First-principles data

Q: What does PBEsol give for VPt3 in I4/mmm (on the lattice of VRu3)?
A: The density of states within about 0.2 eV of the Fermi energy is 0.930 states/eV per atom and the mean Fermi velocity ⟨v_F⟩ is 3.129 10⁵ m/s.

Q: What does MS-PBEl give for MoPt2-type Ni2V (+4.5% shear strain between [010] and [100])?
A: The density of states within about 0.2 eV of the Fermi energy is 0.826 states/eV per atom and the mean Fermi velocity ⟨v_F⟩ is 3.586 10⁵ m/s.

Task: estimate the r2SCAN result for FeCo4Pd2Pt3 in Pmm2 (at 5 GPa).
Answer: density of states within about 0.2 eV of the Fermi energy 0.691 states/eV per atom, degree of spin polarisation around E_F -55.33 % and largest on-site spin moment 3.205 Bohr magnetons

Task: estimate the PBEsol result for AuNi2La2 in Cmmm, no. 65 (-0.8% biaxial strain in the (001) plane).
Answer: density of states within about 0.2 eV of the Fermi energy 0.760 states/eV per atom, E_strain 0.979 meV per atom and ⟨σ_∥⟩ (tension positive) -0.968 GPa